DFT results

| crystal | space group | case | method | remark | p-orbital spin population in the atom's PAW sphere [electrons] |
|---|---|---|---|---|---|
| monoclinic HfO<sub>2</sub> | P2<sub>1</sub>/c | Hg<sub>Hf</sub>, charge -3, spin 1/2, about C1 symmetry, nucleus: O with 2 Hf at 1.93 to 2.02 Å and 1 Hg at 2.31 Å, 2.31 Å from the atom with the most spin | hybrid DFT (HSE06) | this charge is never the stable one | 0.031 |
| HfZrO4 | Pc | Rh on Hf's site, polar orthorhombic phase, Hf and Zr in alternate (001) planes, charge +1, spin 1, about C1 symmetry, nucleus: O with 1 Rh at 1.96 Å and 2 Zr at 2.06 to 2.21 Å, 1.96 Å from the atom with the most spin | hybrid DFT (HSE06) | - | 0.031 |
| rutile GeO<sub>2</sub> | - | nearest-neighbor F<sub>O</sub>–As<sub>Ge</sub> pair, charge +1, spin 1/2, about Cs symmetry, nucleus: O with 2 Ge at 1.86 to 1.93 Å and 1 As at 1.90 Å, 1.9 Å from the atom with the most spin | hybrid DFT (HSE06) | this charge is never the stable one | 0.094 |
| HfSiO<sub>4</sub> | I4<sub>1</sub>/amd | nearest-neighbor Si<sub>Hf</sub>–P<sub>Si</sub> pair, charge 0, spin 1/2, about C1 symmetry, nucleus: O with 2 Si at 1.66 to 1.77 Å and 1 Hf at 2.29 Å, 1.77 Å from the atom with the most spin | hybrid DFT (HSE06) | - | 0.037 |
| alpha-Al2O3 | R-3c | Ir on Al's site, charge +1, spin 1/2, about C3 symmetry, nucleus: O with 3 Al at 1.85 to 2.01 Å and 1 Ir at 1.97 Å, 1.97 Å from the atom with the most spin, mean of 3 alike | hybrid DFT (HSE06) | - | 0.037 |
| monoclinic ZrO<sub>2</sub> | - | nearest-neighbor Y<sub>Zr</sub>–N<sub>O</sub> pair, charge -1, spin 1/2, on the O site with 4 Zr at a mean 2.21 Å, about C1 symmetry, nucleus: O with 2 Zr at 2.01 to 2.10 Å and 1 Y at 2.18 Å, 2.68 Å from the atom with the most spin | hybrid DFT (HSE06) | this charge is never the stable one | 0.023 |
| AlN | - | nearest-neighbor C<sub>N</sub>–B<sub>Al</sub> pair, charge 0, spin 1/2, about C1 symmetry, nucleus: N with 4 Al at 1.87 to 1.90 Å, 3.04 Å from the atom with the most spin | hybrid DFT (HSE06) | - | 0.036 |
| InGaZnO4 | P2/m | Ir on Ga's site, Ga and Zn ordered in rows, charge 0, spin 1, about Cs symmetry, nucleus: O with 2 Zn at 1.96 Å, 1 Ga at 2.04 Å and 1 Ir at 2.10 Å, 2.1 Å from the atom with the most spin | hybrid DFT (HSE06) | - | 0.151 |